Simulation summary

Within DFT-HSE06, CaZrO3 (calcium zirconate) [R-3c, no. 167] (remark: doubtful: two programs disagree under PBEsol) is found to have a computed Eg (direct) of 5.563 eV.
Within DFT-r2SCAN, W2V2Si3Ge [Pm] is found to have a bulk resistivity at room temperature of 34.0 μΩ-cm.